Calculations on an O atom (bonded to 1 In and 3 Zn; 3.55 Å from the defect) at an O vacancy (charge 0; the missing O was bonded to 2 In and 2 Zn; nearest metals In at 2.1 Å, In at 2.1 Å, Zn at 2.5 Å, Zn at 2.6 Å and Ga at 3.7 Å) in low-density a-InGaZnO₄ (ρ = 5.24 g/cm³) with DFT (r2SCAN) (remark: not checked against measurements; a learned potential made the glass; includes a lasting rearrangement of the glass; with the core hole its sign may differ) yield an initial-state O 1s core-level binding energy shift relative to the O average in the defect-free film of 0.38 eV and an O 1s BE shift (initial state only, same atom, defective minus pristine) of -0.41 eV.